Computed values

clean TiN(100), surface Ti atom (bonded to 5 N; 0.2 Å below the surface's top heavy atom; one of 13 alike) / r2SCAN ΔSCF on r2SCAN+rVV10 geometries (remark: its lab check passed, but had no case like this; its calibration, in a metal, may not carry over) / Ti 2p3/2 binding energy (referenced to the Fermi level, calibrated to one measured line): 454.80 eV
clean (001)-oriented C54 TiSi2 surface, surface Ti atom (bonded to 8 Si, and to N of the adsorbate; level with the adsorbate-free surface's top heavy atom) beside intact adsorbed NH3, coverage 0.64 per nm² / RPBE ΔSCF on r2SCAN+rVV10 geometries (remark: its lab check passed, but had no case like this; the thin slab distorts; the surface is metastable, as it has a lower form; its calibration, in a metal, may not carry over) / Ti 2p3/2 binding energy (referenced to the Fermi level, calibrated to one measured line): 453.99 eV
monoclinic HfO2(010) between TiN(001) electrodes with 3.7 more O per nm², Ti atom (bonded to 1 H at 1.92 Å and 5 N at 1.99 to 2.16 Å; bonded to the added H; 2.1 Å into the electrode from the electrode's outer plane) at interstitial H (2.7 Å into the electrode from the electrode's outer plane) in a stack / LAK ΔSCF on r2SCAN geometries (remark: atoms' shifts narrowly missed their lab check; one small model of the interface) / Ti 2p3/2 binding energy relative to the Fermi level, calibrated to one measured line: 454.74 eV / EB(Ti 2p) − mean EB(Ti 2p, defect-free electrode interior): -0.09 eV
bare r-TiO2(110) (rutile phase), surface Ti atom (bonded to 5 O; 1.4 Å below the surface's top heavy atom; one of 6 alike) / HSE06 ΔSCF on r2SCAN+rVV10 geometries (remark: its calibration, in a metal, may not carry over; less sure, as electrons probably drifted into a level that the hole pulls down; less sure for a transition metal in a compound) / EB(Ti 2p3/2) (E_vac = 0, calibrated to one experimental line): 464.11 eV